Computed values

normal Ge–Ge bond with one extra F near the interface of Ge(001) with nitrided GeO<sub>2</sub>, z = 1.1 Å into Ge, with z = 0 at interface 2 | HSE06 (remark: one site in one model; the passivant doesn't stay bonded at the defect; not checked against measurements) | E<sub>b</sub> vs. free F atom (E<sub>F</sub> = E<sub>C</sub> of Ge, positive if bound): 3.33 eV
Si dangling bond (backed by three Si) with added F near the interface of HfO2/SiO2 on Si(001), distance from interface 1 0.6 Å, within Si, upper (001) face adjoining SiO<sub>2</sub> | r2SCAN (remark: one site in one model; the site was built around H, so may be tight; a lower structure may be missing; not checked against measurements) | binding energy with respect to atomic F (positive = exothermic binding), q = 0 → 0: 5.77 eV | binding energy E<sub>b</sub> with respect to a free F atom (E<sub>F</sub> at the Si VBM, E<sub>b</sub> > 0 if bound): 5.77 eV | F detachment energy to a free atom (electron chemical potential at Si midgap, positive if bound): 5.77 eV | E<sub>b</sub> vs. free F atom (E<sub>F</sub> = E<sub>C</sub> of Si, positive if bound): 5.57 eV
an N vacancy with added F near the interface of HfO2 on GaN(0001), 1.5 Å into the GaN from interface 1, the Ga face, (0001), of GaN against HfO2 | HSE06 (remark: one site in one model; the defect moves or rebonds away from this site; includes a wider rearrangement of the stack; not checked against measurements) | binding energy with respect to atomic F (positive = exothermic binding), q = +2 → +2: 4.17 eV | binding energy with respect to atomic F (positive = exothermic binding), q = +1 → +1: 2.71 eV | binding energy with respect to free atomic fluorine (positive if favorable) for a Fermi level at the GaN valence band edge: 2.28 eV | E<sub>bind</sub>(F) (isolated-atom reference, exothermic positive, E<sub>F</sub> at midgap of GaN): 3.88 eV
Ge dangling bond backed by Si_2Ge, with added F, in the interface region of SiO<sub>2</sub> on a strain-relaxed Si<sub>0.75</sub>Ge<sub>0.25</sub>(001) substrate, located in Si<sub>0.75</sub>Ge<sub>0.25</sub>, interface 1 at a distance of 1.4 Å | r2SCAN (remark: one site in one model; the site was built around H, so may be tight; a lower structure may be missing; not checked against measurements) | binding energy with respect to atomic F (positive = exothermic binding), q = 0 → 0: 4.66 eV | binding energy with respect to free atomic fluorine (positive if favorable) for a Fermi level at the Si<sub>0.75</sub>Ge<sub>0.25</sub> valence band edge: 4.66 eV | E<sub>bind</sub>(F) (isolated-atom reference, exothermic positive, E<sub>F</sub> at midgap of Si<sub>0.75</sub>Ge<sub>0.25</sub>): 4.66 eV | binding energy relative to an isolated F atom with the Fermi level at the conduction band minimum of Si<sub>0.75</sub>Ge<sub>0.25</sub> (positive = bound): 4.53 eV
an O vacancy with added F near the interface of amorphous Al2O3 on amorphous SiO2, 1.2 Å into the amorphous Al2O3 from interface 2 | HSE06 (remark: one site in one model; not checked against measurements) | binding energy with respect to atomic F (positive = exothermic binding), q = +1 → +1: 6.68 eV | F binding energy with E<sub>F</sub> at the conduction band edge of a-Al<sub>2</sub>O<sub>3</sub> (free-atom reference, positive = bound): 3.18 eV
an N vacancy with added F near the interface of Si3N4 on the polar faces of GaN, 5.1 Å into the amorphous Si3N4 from interface 1, the Ga face, (0001), of GaN against Si3N4 | HSE06 (remark: one site in one model; includes a wider rearrangement of the stack; its rebonding leaves an atom further out short of a bond; not checked against measurements) | binding energy with respect to free atomic fluorine (positive if favorable) for a Fermi level at the GaN valence band edge: 3.73 eV
carbon substituting for oxygen together with added fluorine near the amorphous SiO<sub>2</sub>/amorphous InGaZnO<sub>4</sub> interface, at a depth of 5.4 Å in amorphous InGaZnO<sub>4</sub> from interface 1 | HISS (remark: one site in one model; includes a wider rearrangement of the stack; an unsure charge correction; its depth differs with its charge; not checked against measurements) | binding energy with respect to atomic F (positive = exothermic binding), q = +4 → +4: 3.09 eV
a Ge dangling bond (backed by two Ge and one Si) with added F near the interface of SiO2 on relaxed Si0.25Ge0.75(001), 0.5 Å into the Si0.25Ge0.75 from interface 2 | HSE06 (remark: one site in one model; the site was built around H, so may be tight; a lower structure may be missing; not checked against measurements) | binding energy with respect to atomic F (positive = exothermic binding), q = 0 → 0: 4.64 eV | binding energy with respect to free atomic fluorine (positive if favorable) for a Fermi level at the Si<sub>0.25</sub>Ge<sub>0.75</sub> valence band edge: 4.64 eV | E<sub>bind</sub>(F) (isolated-atom reference, exothermic positive, E<sub>F</sub> at midgap of Si<sub>0.25</sub>Ge<sub>0.75</sub>): 4.56 eV | binding energy relative to an isolated F atom with the Fermi level at the conduction band minimum of Si<sub>0.25</sub>Ge<sub>0.75</sub> (positive = bound): 4.15 eV